DFT results

crystal  space group  system  method  remark  result
SiH2Cl/δ-Ni2Si(100) (Ni-terminated, axes b < a < c)  -  -  rev-vdW-DF2  -  d_min(Si–Ni), adsorbate Si to surface Ni 2.22 Å; shortest bond from adsorbate Si to surface Si 2.93 Å; d_min(H–Ni), adsorbate H to surface Ni 1.63 Å; r(Si–H) within the adsorbate 1.66 Å; r(Si–Cl) within the adsorbate 2.07 Å
adsorbate-free monoclinic HfO2(-111) surface  -  ordered monolayer of the thiol C11H24OS (R-SH → RS* + H*, R = 11-hydroxyundecyl, H* on a surface anion), 4.58 × 10¹⁴ molecules/cm², 2 per cell  rev-vdW-DF2  not checked against measurements; protons moved, so the layer isn't quite the equation's product  ΔE_rxn per molecule (vs uncoated surface + gas, negative if favourable) -2.11 eV; areal reaction energy ΔE/A (uncoated surface and gas as reference, ΔE < 0 favorable) -9.7 eV/nm²
substitutional P at a top-layer Ru site of Al/Ru-terminated RuAl(110)  -  -  rev-vdW-DF2  this method missed its lab check on pure metals  substitution energy of P for Ru (P referenced to gas-phase PH3 minus 3/2 H2, Ru to solid Ru) -1.13 eV; segregation energy E_seg with respect to the same type of site at a depth of 4.2 Å (negative if this site is favoured) -1.79 eV
amorphous 2:1:3 indium-gallium-zinc oxide  -  In atom (bonded to 6 O; 3.85 Å from the defect) at an O vacancy holding two H (charge 0; as two H on metals; the missing O was bonded to 1 In, 1 Ga and 2 Zn; nearest metals Ga at 1.9 Å, Zn at 2.1 Å, Zn at 2.1 Å, In at 2.4 Å and Zn at 3.3 Å)  r2SCAN meta-GGA  such values missed their lab check, which had only other elements; a learned potential made the glass  C_Q (e²qQ/h) of ¹¹⁵In -261 MHz; asymmetry η_Q of the quadrupole coupling tensor 0.70
amorphous InGaZnO4 with 6.9 OH per nm²  -  C atom (in a molecule with no bond to the surface; bonded to 3 H and Si; one of 3 alike) of intact adsorbed SiMe3(NMe2), coverage 0.86 per nm²  PBEsol ΔSCF on r²SCAN+rVV10 geometries  not checked against measurements; one small patch, and a learned potential made the glass; the surface is metastable, as it has a lower form  E_B(C 1s) − E_B(C 1s of C bonded to 3 H and one Si in SiMe3(NMe2) gas) -1.23 eV
reaction Rh(EtCp)(chd)* → Rh(cyclo[CH2CHCHCHCHCH])(EtCp)* + H* on Rh(211)  -  chd: 1,3-cyclohexadiene  r²SCAN+rVV10//rev-vdW-DF2  this method puts whole depositions too far uphill; a bond is so stretched that an adsorbate may be little more than its pieces; the slab's lower magnetic state isn't used  energy change of the surface reaction, each species adsorbed on its own -1.86 eV
the gas-phase dissociative electron attachment e⁻ + YI3 → YI2 + I⁻  -  -  r²SCAN-D4//ωB97X-D3(BJ)  not checked against measurements  minimum energy thermochemically required for the reaction at 0 K 0.93 eV
rhombohedral Mg3Hg  #155  crystal structure from r2SCAN  LAK + Boltzmann transport with a constant mean free path  not checked against measurements  transverse Lorentz-force magnetoresistance Δρ/ρ (mean over three axes, B × MFP = 100 T nm) 9.1 %; transverse Lorentz-force magnetoresistance Δρ/ρ (mean over three axes, B × MFP = 1000 T nm) 150 %; longitudinal orbital MR (three-axis average, field × mean free path = 100 T nm) 4.9 %; longitudinal orbital MR (three-axis average, field × mean free path = 1000 T nm) 60 %
amorphous 1:2:1 indium-gallium-zinc oxide  -  Ga atom (bonded to 4 O and 1 H; to 5 O without the defect; 1.98 Å from the defect) at an O vacancy holding one H (charge -1; as H on metal; the missing O was bonded to 3 Ga; nearest metals Ga at 1.4 Å, Zn at 2.0 Å, Ga at 2.3 Å, Zn at 3.0 Å and Ga at 3.2 Å)  r2SCAN meta-GGA  not checked against measurements; a learned potential made the glass; metals trap two of the electrons, and in HSE06 such forms are almost never as stable as charge +1; without the cell's charged background, about 0.2 eV higher per unit of positive charge; with the core hole its sign may differ  initial-state chemical shift of the Ga 1s binding energy from its mean in the defect-free film 0.07 eV; initial-state ΔBE(Ga 1s) vs. the same atom without the defect 0.28 eV
Mo(110), with half a layer of O in threefold hollows (2×1)  -  C atom (bonded to 3 H and N; one of 8 alike) of intact adsorbed Zr(NMe2)4, coverage 0.89 per nm²  RPBE ΔSCF on r²SCAN+rVV10 geometries  not checked against measurements; partly dissociated, with a bond stretched by over 18%  C 1s photoemission binding-energy shift ΔE_b from the C site bonded to 3 H and N in the gas-phase TDMAZr precursor, corrected by adding the surface's pre-adsorption work function -0.73 eV
amorphous In-Ga-Zn oxide (In:Ga:Zn = 1:1:2)  -  O atom (bonded to 2 In and 2 Ga; 3.94 Å from the defect) at interstitial H (charge -1; as H on metal; nearest metals Ga at 1.6 Å, Ga at 2.4 Å, In at 2.4 Å, Zn at 2.5 Å and Zn at 3.2 Å)  r2SCAN meta-GGA  such values missed their lab check; a learned potential made the glass; usually not the lowest form at this charge  ¹⁷O NMR quadrupolar coupling parameter C_Q 1.51 MHz; asymmetry η_Q of the quadrupole coupling tensor 0.51
C15 Al2Sc  #227  -  DFT (PBEsol)  not checked against measurements  ρ₀ × λ, isotropic constant electron mean free path 13.8 ×10⁻¹⁶ Ω m²